First-principles data

We ran MACE-MPA-0 (machine-learned potential) on AgPSe2 (R-3m) and found that its volume per atom is 20.6 Å³ per atom. When the lead zinc telluride PbZnTe2 (I-42d) is calculated with PET-OMAD-S (machine-learned potential), the volume per atom is 35.4 Å³ per atom. When the Ta-Nb compound Ta5Nb4 (Fmmm) (-0.75% uniaxial strain along [010]) is calculated with PBEsol, the volume per atom is 17.6 Å³ per atom. We ran PBEsol on the V-W compound VW3 (Immm) (-2.4% biaxial strain in the (010) plane) and found that its volume per atom is 14.6 Å³ per atom.